Calculated properties

Within transition-state theory on HSE06-D3(BJ)//r²SCAN+rVV10, the etch step (*O)2SiF2 + NF3(g) → (*O)SiF3 + *ONF2 (NF3 breaking the Si-O back bond) on SiO2 (amorphous, F coverage 4.1 nm⁻²) (cleavage of the 1.61 Å bond of the Si initially coordinated by F at 1.56 and 1.58 Å and O at 1.60 and 1.61 Å, cell area 1.45 nm²) (remark: r2SCAN+rVV10 missed its lab check on barriers; a lower path may exist; its electronic state is in doubt; one patch of a glass that a learned potential made; one site of one small amorphous model; the surface is metastable, as it has a lower form) is found to have a log₁₀[r(1 Torr, 25 °C)/s⁻¹] for reaction from the gas phase (r per free site) of -38.0, a log₁₀[r(1 Torr, 250 °C)/s⁻¹] for reaction from the gas phase (r per free site) of -20.6, a log₁₀[r(1 Torr, 600 °C)/s⁻¹] for reaction from the gas phase (r per free site) of -11.1, a log10 of the rate constant in s⁻¹ for passage from the adsorbed state through the TS at 25 °C of -30.3 and a log10 of the rate constant in s⁻¹ for passage from the adsorbed state through the TS at 250 °C of -11.9.
IrClF5 + HCl → IrCl2F4 + HF (gas-phase protonolysis) was studied in ωB97X-D3(BJ), where its newly formed Ir–Cl bond distance in product 1 equals 2.20 Å, its MBO of the newly formed Ir–Cl bond in product 1 equals 1.14, its first product's Hirshfeld charge on iridium equals 0.71 e, its H–F internuclear separation for the new bond in the second-listed product equals 0.93 Å and its Mayer bond order (MBO) of the newly formed H–F bond in the second product equals 0.97.
an Al vacancy near the interface of a SiO2 layer on the polar faces of Al0.25Ga0.75N (3.9-Å depth in Al0.25Ga0.75N relative to interface 2, (000-1) (N-polar) Al0.25Ga0.75N face adjoining SiO2, bonded to 4 N atoms) was studied in HSE (remark: one site in one model; this method missed its lab check), where its a_iso (14N, atom with the most spin, q = -2) equals 32.6 MHz.
An O atom (neighbours Ga at 1.84 Å (which has 5 O), Ga at 1.96 Å (5 O), Ga at 1.98 Å (5 O), Ga at 2.21 Å (5 O)) in a-InGaO (In:Ga = 1:5) (non-defective cell, melt-quench realization 8, spectrum broadened by 1 eV, photon energies calibrated using the experimental ZnO peak) was studied in r²SCAN with a full core hole (remark: not checked against measurements; a learned potential made the glass), where its oxygen K-edge photoabsorption cross section at peak 1 of 4 equals 1.14 Mb, its oxygen K-edge photoabsorption cross section at peak 2 of 4 equals 0.90 Mb, its O K-edge XANES intensity at the top of peak 3 of 4 (as a cross section) equals 0.77 Mb and its oxygen K-edge X-ray absorption cross section at peak 4 of 4 equals 0.45 Mb.
SiH3 on Si-terminated Mo3Si(110) with a preadsorbed CH3 density of 7.4 × 10¹⁴ cm⁻² (in-plane cell area 1.35 nm²) was studied in rev-vdW-DF2 (remark: the layer rearranges into a lower form than its reference), where its shortest adsorbate-to-substrate Si–Mo bond distance equals 2.43 Å, its minimum Si(ads)-Si(surf) bond distance equals 2.56 Å, its shortest adsorbate-to-substrate H–Mo bond distance equals 1.79 Å and its longest silicon-hydrogen bond length in the adsorbate equals 1.77 Å.
Within a collision-limit estimate on ωB97M(2)//PBE0-D3(BJ), the gas-phase reaction [Zr(vinyl)4]2 → 2 Zr(vinyl)4 (remark: not checked against measurements) is found to have a common logarithm of an upper bound on the high-pressure-limit rate constant in s⁻¹ at 200 °C of 11.5 and a common logarithm of an upper bound on the high-pressure-limit rate constant in s⁻¹ at 300 °C of 13.1.
The rearranged defect that replaces one Al with N in Al3Ni in Pnma was studied in LAK + defect scattering theory (remark: not checked against measurements), where its Δρ0,avg/c in the dilute limit equals 55.6 μΩ cm per at.%.
Nb in place of one Si atom 0.6 Å below the Ni-terminated δ-Ni2Si(100) surface (axes b < a < c) was studied in rev-vdW-DF2, where its Nb z-coordinate relative to the top atoms of the clean slab (positive towards vacuum) equals -1.04 Å, its Nb displacement from the ideal lattice site equals 0.45 Å, its r(Nb–nearest Ni) equals 2.41 Å, its Nb Bader charge equals 1.07 e and its largest shift in a host atom's position equals 0.19 Å.
The perfect screw dislocation in AlAs in F-43m (Burgers vector 1/2⟨110⟩, line along ⟨110⟩, core structure: glide set, reconstructed with a double period, dipole array with cores 20 Å apart) was studied in dielectric-dependent r²SCAN hybrid on r²SCAN geometries (remark: the same calculation in HSE06 missed its lab check), where its highest occupied level relative to the bulk VBM (bulk band gap 2.35 eV) equals 0.24 eV and its lowest empty electronic level referenced to the bulk Ev (Eg,bulk = 2.35 eV) equals 1.99 eV.
gaseous Zn(NCO)2 (name: bis(isocyanato)zinc) was studied in binary-encounter-Bethe (BEB) theory on G0W0 levels//ωB97X-D3(BJ) (remark: this method missed its lab check), where its maximum total electron-impact ionization cross section equals 11.7 Å².
Pt(CH3O)Cl(CO)2 + CH3OH → Pt(CH3O)2(CO)2 + HCl (gas-phase protonolysis) was studied in transition-state theory with Eckart tunneling on PBE0-D3(BJ)//ωB97X-D3(BJ) (remark: the same calculation in ωB97M-V missed its lab check on rates; a lower saddle may exist), where its log₁₀[k∞(100 °C)/(cm³ molec⁻¹ s⁻¹)] equals -22.7, its log₁₀[k∞(200 °C)/(cm³ molec⁻¹ s⁻¹)] equals -20.9, its log₁₀[k∞(300 °C)/(cm³ molec⁻¹ s⁻¹)] equals -19.8 and its log₁₀[k∞(400 °C)/(cm³ molec⁻¹ s⁻¹)] equals -19.0.
Within HSE, a complex of Zn substituting for Ga and the Ga vacancy (ZnGa–VGa) in GaN (gallium mononitride) (charge -1, spin 3/2, about C1 symmetry, nucleus: Ga with 4 N at 1.93 to 1.95 Å, 3.86 Å from the atom with the most spin) is found to have a CQ(⁶⁹Ga) of 10.8 MHz, an electric field gradient asymmetry parameter of 0.19, a spin density integrated over the atom's Voronoi cell of -0.004 electrons, a net s-electron spin within the atom's projector augmented-wave sphere of -0.006 electrons, a p contribution to the site's PAW-sphere spin magnetisation of -0.010 electrons and an atomic d spin population ρd (PAW sphere) of 0.009 electrons.
Within rev-vdW-DF2, H interstitial impurity inside a free-standing octahedral (1T) ZrSe2 monolayer (remark: depends on the cell's size; the same atoms are lower as another defect; not checked against measurements) is found to have a formation energy of the neutral defect relative to gas-phase H2 of 0.97 eV.
Within r²SCAN, an O atom (bonded to 3 In and 1 Zn; 3.40 Å from the defect) at an O vacancy (charge +2; the missing O was bonded to 2 In and 2 Zn; nearest metals Zn at 1.8 Å, Zn at 2.0 Å, In at 2.4 Å, In at 2.4 Å and Ga at 3.1 Å) in amorphous In-Ga-Zn oxide (In:Ga:Zn = 5:1:3) (remark: such values missed their lab check; a learned potential made the glass; includes a lasting rearrangement of the glass) is found to have a ¹⁷O QCC (C_Q) of 3.04 MHz and a quadrupolar asymmetry parameter ηQ of 0.33.
Within HISS, Zn on Hf's site near the interface of amorphous HfO2 on amorphous InGaZnO4 (1.3 Å into the amorphous HfO2 from interface 2, at a site bonded to 6 O, Fermi level at the VBM of amorphous InGaZnO4, against hcp Zn and hcp Hf) (remark: one site in one model; a hybrid's energy for a metal is a doubtful reference; not checked against measurements) is found to have a formation energy (q = -1) of 12.11 eV and a formation energy (q = -2) of 14.53 eV.
Within rev-vdW-DF2 on r²SCAN+rVV10 geometries, 1T-HfS2 monolayer, free-standing, with adjacent upper-face and lower-face S vacancies at minimum separation and one Hf atom (remark: not checked against measurements; assumes that the spin changes freely; a site away from the opening is lower) is found to have a penetration barrier through the sheet from the most stable site of 1.79 eV.